With BEEF-vdW on rev-vdW-DF2 geometries, we obtain for an ordered monolayer of the alcohol C4H10O (R-OH → RO* + ½ H2, R = butyl) on bare Ni(111) (4.81 molecules per nm², 1 per cell) (remark: this kind of calculation missed its lab check; such changes were mostly too negative) a work function shift relative to the uncoated surface of -2.05 eV.

Calculations on an ordered monolayer of the carboxylic acid C12H24O2 (R-COOH → RCOO* + ½ H2, R = undecyl) on bare Pt(111) (3.75 molecules per nm², 1 per cell) with rev-vdW-DF2 (remark: this kind of calculation missed its lab check; such changes were mostly too negative) yield a work function shift relative to the uncoated surface of -1.89 eV.

With r²SCAN+rVV10 on rev-vdW-DF2 geometries, we obtain for an ordered monolayer of the thiol C6HF5S (R-SH → RS* + H*, R = pentafluorophenyl, H* on a surface anion) on bare rutile TiO2(110) (2.61 molecules per nm², 1 per cell) (remark: this kind of calculation missed its lab check; sensitive to the slab's thickness; such changes were mostly too negative) a change in work function after coating, taken as the vacuum-level step with band bending neglected of 0.45 eV.

With rev-vdW-DF2, we obtain for an ordered monolayer of the alcohol C18H38O (R-OH → RO* + H*, R = octadecyl, H* on a surface anion) on bare monoclinic ZrO₂(001) substrate (2.48 molecules per square nanometre, with 2 in the computational cell) (remark: this kind of calculation missed its lab check; such changes were mostly too negative; the surface may rebuild to a lower form) a change in work function after coating, taken as the vacuum-level step with band bending neglected of -1.13 eV.

Calculations on an ordered monolayer of the thiol C11H22S (R-SH → RS* + ½ H2, R = undec-10-enyl) on bare Au(111) (4.58 molecules per nm², 1 per cell) with optB88-vdW on rev-vdW-DF2 geometries (remark: this kind of calculation missed its lab check; without the metal adatoms that real thiolates bind; such changes were mostly too negative; noisy by about 0.05 eV; without the herringbone reconstruction) yield a work function shift relative to the uncoated surface of -1.21 eV.

With rev-vdW-DF2, we obtain for an ordered monolayer of the phosphonic acid C12H27O3P (R-PO(OH)2 → RPO3* + H2, R = dodecyl) on Ag(111) (clean surface) (4.63 molecules per square nanometre, with 1 in the computational cell) (remark: this kind of calculation missed its lab check; such changes were mostly too negative) a work function shift relative to the uncoated surface of 0.45 eV.

Calculations on an ordered monolayer of the carboxylic acid C7H6O2 (R-COOH → RCOO* + H*, R = phenyl, H* on a surface anion) on bare tetragonal SrTiO3(001), TiO2-ended (2.2 molecules per square nanometre, with 2 in the computational cell) with r²SCAN+rVV10 on rev-vdW-DF2 geometries (remark: this kind of calculation missed its lab check; such changes were mostly too negative) yield a change in work function after coating, taken as the vacuum-level step with band bending neglected of -1.14 eV.

With BEEF-vdW on rev-vdW-DF2 geometries, we obtain for an ordered monolayer of the phosphonic acid C8H19O3P (R-PO(OH)2 → RPO3H* + H*, R = octyl, H* on a surface anion) on adsorbate-free GaN(10-10) (4.06 molecules per square nanometre, with 2 in the computational cell) (remark: this kind of calculation missed its lab check; such changes were mostly too negative; protons moved, so the layer isn't quite the equation's product) a change in work function after coating, taken as the vacuum-level step with band bending neglected of 0.62 eV.